Computed values

formula & case & theory & remark & shortest N-Rh distance from the solute [Å] & Bader charge of the N solute [e] & Voronoi volume of the N solute [Å³] \\
\hline
N at the coincidence interface of Rh(111) with O-terminated α-quartz SiO2(0001) & most stable site, one solute atom per 0.81 nm², matched at 13:4 surface cells, rotated by 13.9°, SiO2 strained by -1.5% and -1.5% & DFT (r2SCAN) & an idealized interface, with no sites tried inside the SiO2 & 1.86 & -0.65 & 12.7 \\